First-principles data

1. MgZnSe2 (P-4m2), Sc on Zn's site, an ordered alloy: DD-RSH-CAM (remark: this method missed its lab check on levels) no-phonon line energy for hole trapping by the defect in charge state 0 3.27 eV, relaxation energy for hole capture in charge state 0 0.33 eV, average phonon energy ⟨ħω⟩ for hole trapping at a defect of charge 0 30 meV, lower-bound Huang-Rhys factor for capture of a hole by the defect with charge 0 11.0, classical energy barrier for hole capture by multiphonon emission at charge 0 6.48 eV, Eem (radiative h⁺ capture, initial charge 0) 2.94 eV
2. monoclinic arsenic telluride, Nb on the As site (Nb_{As}), on the 4i site with 6 Te neighbours at a mean 2.87 Å: DD-RSH-CAM (remark: a charge may not be stable; this method missed its lab check on levels) zero-phonon transition energy for electron capture by the q = +2 defect 0.41 eV, structural relaxation energy after a defect of charge +2 captures an electron 0.20 eV, classical barrier height Eb for radiationless electron capture at defect charge +2 0.05 eV
3. β-MoSi2 (P6222), interstitial Mn: r2SCAN with HSE06 band edges (remark: an unsure finite-size correction; a lower state may be missing; a charge may not be stable; this method missed its lab check on levels) no-phonon line energy for hole trapping by the defect in charge state -2 0.36 eV, relaxation energy for hole capture in charge state -2 0.09 eV, photoluminescence linewidth at room temperature for recombination of a valence-band hole with the defect in charge state -2 0.16 eV
4. c-boron arsenide, K on the B site (K_{B}): r2SCAN with HSE06 band edges (remark: not converged with the cell's size) no-phonon line energy for hole trapping by the defect in charge state -1 0.97 eV
5. In3AlAs4 (P-43m), Ir on Al's site, an ordered alloy: HSE no-phonon line energy for hole trapping by the defect in charge state 0 0.63 eV, relaxation energy for hole capture in charge state 0 0.15 eV, average phonon energy ⟨ħω⟩ for hole trapping at a defect of charge 0 20 meV, lower-bound Huang-Rhys factor for capture of a hole by the defect with charge 0 7.7, classical energy barrier for hole capture by multiphonon emission at charge 0 0.38 eV, Eem (radiative h⁺ capture, initial charge 0) 0.48 eV
6. MgZn7Se8 (F-43m), Ru on Mg's site, an ordered alloy: DD-RSH-CAM no-phonon line energy for hole trapping by the defect in charge state -1 2.41 eV, relaxation energy for hole capture in charge state -1 0.18 eV, average phonon energy ⟨ħω⟩ for hole trapping at a defect of charge -1 26 meV, lower-bound Huang-Rhys factor for capture of a hole by the defect with charge -1 7.0, classical energy barrier for hole capture by multiphonon emission at charge -1 6.73 eV, Eem (radiative h⁺ capture, initial charge -1) 2.22 eV
7. MgZn3Se4 (P-43m), Ni on Zn's site, an ordered alloy: r2SCAN with HSE06 band edges (remark: this method missed its lab check on levels) no-phonon line energy for hole trapping by the defect in charge state -1 2.04 eV, relaxation energy for hole capture in charge state -1 0.23 eV, average phonon energy ⟨ħω⟩ for hole trapping at a defect of charge -1 24 meV, lower-bound Huang-Rhys factor for capture of a hole by the defect with charge -1 9.5, classical energy barrier for hole capture by multiphonon emission at charge -1 3.55 eV, photoluminescence linewidth at room temperature for recombination of a valence-band hole with the defect in charge state -1 0.27 eV
8. Ge4 S3 Se1 (P-1, no. 2), Cu interstitial defect (Cu_{i}), an ordered alloy: r2SCAN+rVV10 with HSE06 band edges (remark: a lower state may be missing) no-phonon line energy for hole trapping by the defect in charge state -1 0.96 eV, relaxation energy for hole capture in charge state -1 0.30 eV, average phonon energy ⟨ħω⟩ for hole trapping at a defect of charge -1 19 meV, lower-bound Huang-Rhys factor for capture of a hole by the defect with charge -1 16.2, classical energy barrier for hole capture by multiphonon emission at charge -1 0.36 eV, photoluminescence linewidth at room temperature for recombination of a valence-band hole with the defect in charge state -1 0.30 eV
9. tetragonal perovskite barium titanate, Pt on the Ti site (Pt_{Ti}): r2SCAN with HSE06 band edges (remark: the perfect host is probably unstable at 0 K; a charge may not be stable) zero-phonon transition energy for electron capture by the q = +1 defect 2.41 eV, structural relaxation energy after a defect of charge +1 captures an electron 0.63 eV, mean phonon energy ħω for electron capture at q = +1 76 meV, lower bound on the electron–phonon coupling strength (Huang–Rhys S) for electron capture at defect charge +1 8.4, classical barrier height Eb for radiationless electron capture at defect charge +1 1.24 eV, emission linewidth at room temperature for electron capture by the +1 charge state 0.54 eV
10. ceria (CeO2) (Fm-3m), interstitial Ni: r2SCAN with HSE06 band edges (remark: a lower state may be missing) no-phonon line energy for hole trapping by the defect in charge state +1 2.14 eV, relaxation energy for hole capture in charge state +1 1.06 eV, average phonon energy ⟨ħω⟩ for hole trapping at a defect of charge +1 34 meV, lower-bound Huang-Rhys factor for capture of a hole by the defect with charge +1 31.5, classical energy barrier for hole capture by multiphonon emission at charge +1 0.28 eV, photoluminescence linewidth at room temperature for recombination of a valence-band hole with the defect in charge state +1 0.59 eV
11. stibnite antimony trisulfide (Pnma, no. 62), Ag interstitial defect (Ag_{i}): r2SCAN+rVV10 with HSE06 band edges (remark: a lower state may be missing) no-phonon line energy for hole trapping by the defect in charge state -1 1.12 eV, relaxation energy for hole capture in charge state -1 0.35 eV, average phonon energy ⟨ħω⟩ for hole trapping at a defect of charge -1 20 meV, lower-bound Huang-Rhys factor for capture of a hole by the defect with charge -1 17.3, classical energy barrier for hole capture by multiphonon emission at charge -1 0.41 eV, photoluminescence linewidth at room temperature for recombination of a valence-band hole with the defect in charge state -1 0.33 eV
12. gallium aluminum phosphide GaAl3P4 (P-43m, no. 215), Ca on the Ga site (Ca_{Ga}), an ordered alloy: DD-RSH-CAM (remark: not converged with the cell's size; a lower state may be missing; this method missed its lab check on levels) zero-phonon transition energy for electron capture by the q = 0 defect 1.96 eV, structural relaxation energy after a defect of charge 0 captures an electron 0.26 eV, mean phonon energy ħω for electron capture at q = 0 35 meV, lower bound on the electron–phonon coupling strength (Huang–Rhys S) for electron capture at defect charge 0 7.4, classical barrier height Eb for radiationless electron capture at defect charge 0 2.77 eV, luminescence band maximum for radiative capture of an electron by the defect with charge 0 1.70 eV